{"compound": "Ni2AuSn4", "space_group": "R-3m", "system": "at 2.5 GPa", "method": "LAK", "DOS near E_F (about ±0.2 eV) [states/eV per atom]": 0.299}
{"compound": "Mo2V2C3", "space_group": "R3m", "system": "at 12 GPa", "method": "PBEsol", "DOS near E_F (about ±0.2 eV) [states/eV per atom]": 0.550}
{"compound": "TmNiGe", "space_group": "P63/mmc", "system": "on the lattice of TmAuGe", "method": "PBEsol", "DOS near E_F (about ±0.2 eV) [states/eV per atom]": 3.367, "spin polarization around the Fermi energy [%]": -80.11, "largest local spin magnetic moment μ_spin [Bohr magnetons]": 1.397}
{"compound": "ordered CoSi0.5Ge0.5", "space_group": "Cm", "system": "-0.8% uniaxial strain along [001]", "method": "r²SCAN", "DOS near E_F (about ±0.2 eV) [states/eV per atom]": 0.522, "energy relative to the unstrained structure [meV/atom]": 0.787, "uniaxial stress σ (positive in tension) [GPa]": -2.508}